Simulation summary

| Compound | Symmetry | Case | Functional | Remark | Result |
|---|---|---|---|---|---|
| C₆H₈Li₂O₄ | P1̄ | (001) slab, H termination above H and 2 H | r2SCAN+rVV10 | - | energy per unit area to cleave the crystal 8.8 meV Å⁻²; scalar surface stress ½ Tr f (positive if tensile) 0.0 N/m |
| orthorhombic GaLaO₃ | Pnma | native Ga interstitial | HSE06 | - | (3+/+) defect level above the top of the valence band 3.54 eV; (3+/+) defect level below the bottom of the conduction band 1.88 eV |
| MnPt | P4/mmm | - | r2SCAN | - | nearest-neighbour Mn–Pt distance 2.71 angstrom |
| AgCuHgSiS4 | I-4 | (112) surface, ending in half a plane of S over 2 S, from the bulk band edges | HSE06 | - | ionization potential 6.19 eV |
| Rb₂Se₅ | P2₁2₁2₁ | (101) slab, Se termination above Se, Se and RbSe | r2SCAN+rVV10 | - | scalar surface stress ½ Tr f (positive if tensile) 0.4 N/m |
| Fe₂Mn₀.₇₅V₀.₂₅Al | I4/mmm | random mixed crystal | r2SCAN | The cell didn't keep the structure that is given, since it was strained by 11%, so its values are those of a distorted form | energy of mixing 27.9 meV per atom; interaction parameter Ω 0.594 eV per shared site; crystal density 6.36 g/cm^3; relative volume of mixing ΔV_mix/V_Vegard 3.0 % |
| Ag3NbS4 | P-43m | Cl on S's site | r2SCAN+rVV10 with HSE06 band edges | - | zero-phonon line for hole capture in charge state 0 1.38 eV; reorganisation energy λ for hole capture by a centre of charge 0 0.31 eV; average phonon energy ⟨ħω⟩ for hole trapping at a defect of charge 0 27 meV; lower bound on the HR factor for hole capture at charge 0 11.3; classical barrier for nonradiative hole capture in charge state 0 0.91 eV; emission maximum assuming radiative hole capture by a center of charge 0 1.07 eV |
| ordered Mg₀.₂₅Zn₀.₇₅O | Pmn2₁ | Tm on the Zn site, 4b (0.25 0.33 0.5), allowed μ_i giving the lowest defect E_form | r2SCAN with HSE06 band edges | - | energy of formation for net charge +1 with the electron chemical potential at the VBM -1.69 eV; energy of formation for net charge 0 with the electron chemical potential at the VBM 1.45 eV |
| ZrO2 | Pca21 | Nb on Zr's site | HSE06 | - | emission linewidth at 300 K for hole capture by the 0 charge state 0.65 eV |
| ZnSe | F-43m | Sn migration by the interstitial mechanism, zinc-blende, charge 0 | r2SCAN | - | 3D migration energy barrier E_m 0.37 eV |
| ordered Hf₀.₅Zr₀.₅O₂ | Pc | Sr on the Hf site neighboring La on the Zr site, compositionally ordered alloy | HSE06 | - | metastable (−/2−) defect level above the top of the valence band 1.83 eV; metastable (−/2−) defect level below the bottom of the conduction band 3.75 eV; metastable (2−/3−) defect level above the top of the valence band 1.05 eV; metastable (2−/3−) defect level below the bottom of the conduction band 4.53 eV |
| InSiTe3 | C2/m | Sb on Te's site, site 8j at 0.24 0.17 0.74 | r2SCAN+rVV10 with HSE06 band edges | - | E_ZPL (electron capture, initial charge 0) 0.67 eV; relaxation energy E_rel (electron capture, initial charge 0) 0.13 eV; average phonon energy for electron capture in charge state 0 19 meV; lower limit of the Huang-Rhys parameter for electron capture at q = 0 6.9; classical electron capture barrier ΔE_b (initial charge 0) 0.54 eV; photoluminescence peak energy for radiative recombination of a conduction-band electron with the defect in charge state 0 0.53 eV |
| FeNbGe | Amm2 | (120) slab, a half-occupied layer of Fe termination above Nb | r2SCAN | - | perpendicular relaxation of the outermost iron atoms away from the slab's central plane -0.27 angstrom |
| NaKS | Pnma | Tb on the Na site, under the most favorable growth conditions for the defect | r2SCAN with HSE06 band edges | further charges may be stable | energy of formation for net charge +2 with the electron chemical potential at the VBM -3.84 eV; energy of formation for net charge +1 with the electron chemical potential at the VBM -1.18 eV |
| C-type Y₂O₃ | - | native O interstitial neighboring a native O interstitial | r2SCAN | - | metastable acceptor ionization energy (0/−) 1.26 eV; metastable (−/2−) defect level above the top of the valence band 0.93 eV; metastable (2−/3−) defect level above the top of the valence band 2.23 eV |
| chalcopyrite CuBSe₂ | I4̄2d | Co on the Cu site | r2SCAN with HSE06 band edges | - | (+/0) defect level above the top of the valence band 0.57 eV; donor ionization energy (+/0) 1.82 eV; acceptor ionization energy (0/−) 2.37 eV; (0/−) defect level below the bottom of the conduction band 0.03 eV |